r2SCAN+rVV10 run on Nb5N6 (0001)/scandium digermanide (010) interface finished: interface separation energy = 2.55 J/m^2, shortest interfacial contact distance = 2.73 Å, Φ(Nb5N6) − Φ(ScGe2) = -1.66 eV
r2SCAN with hybrid band edges run on a-Hf0.5Si0.5O1.45N0.36 on 4H-SiC (remark: a learned potential made the glass; this method failed a lab check: barrier for electrons) finished: ΔEc (Hf0.5Si0.5O1.45N0.36 relative to 4H-SiC) = 1.356 eV